r2SCAN gives Ir-193 Moessbauer spectrometry of Ti3Ir2Pd [P4/mmm] an Ir Mössbauer shift δ (w.r.t. Ir metal) of 1.40 mm/s.
r2SCAN predicts that Ir-193 Moessbauer spectrometry of Ti2NbIr [P4_2/mmc] has an Ir Mössbauer shift δ (w.r.t. Ir metal) of 1.87 mm/s.
r2SCAN gives the 193Ir Mössbauer spectrum of NiRu2Ir2 [C2/c] an Ir Mössbauer shift δ (w.r.t. Ir metal) of 0.78 mm/s.
r2SCAN gives the 193Ir Mössbauer spectrum of TaCrIr2 [P4/mmm] an Ir Mössbauer shift δ (w.r.t. Ir metal) of 0.94 mm/s.
r2SCAN predicts that Ir-193 Moessbauer spectrometry of Rb2IrNb3O12 [R-3m] has an Ir Mössbauer shift δ (w.r.t. Ir metal) of 1.41 mm/s.
r2SCAN gives Ir-193 Moessbauer spectrometry of Y3RhIr2In2Ge [Amm2] an Ir Mössbauer shift δ (w.r.t. Ir metal) of 1.33 mm/s.
r2SCAN gives Ir-193 Moessbauer spectrometry of IrCuGe4 [I4/mcm] an Ir Mössbauer shift δ (w.r.t. Ir metal) of -0.34 mm/s.
r2SCAN gives Ir-193 Moessbauer spectrometry of HfRhIrGa [I-4m2] an Ir Mössbauer shift δ (w.r.t. Ir metal) of 0.23 mm/s.
r2SCAN predicts that Ir-193 Moessbauer spectrometry of La3Ir2Ge7 [Cmmm] has an Ir Mössbauer shift δ (w.r.t. Ir metal) of 0.02 mm/s.
r2SCAN gives Ir-193 Moessbauer spectrometry of CoRhIr2 [I4/mmm] an Ir Mössbauer shift δ (w.r.t. Ir metal) of 0.53 mm/s.
r2SCAN predicts that Ir-193 Moessbauer spectrometry of Sc3Ni8Ir [R3m] has an Ir Mössbauer shift δ (w.r.t. Ir metal) of 0.30 mm/s.
r2SCAN predicts that the 193Ir Mössbauer spectrum of PdIrF6 [R-3] has an Ir Mössbauer shift δ (w.r.t. Ir metal) of -1.72 mm/s.